Simulation summary

Formula; Space group; Case; Functional; Electron affinity [eV]
In2GaP3; Imm2, No. 44; (010) surface plane, 18.2 Å thick; WC; 4.04